DFT results

With r2SCAN on HSE06 geometries, we obtain for Ge at a substitutional site complexed with C at an interstitial site in silicon (Si) (charge -1, spin 1/2, about Cs symmetry, nucleus: Ge with 4 Si at 2.41 to 2.47 Å, part of the defect, 3.97 Å from the atom with the most spin) a net unpaired spin inside the atomic Voronoi polyhedron of 0.002 electrons.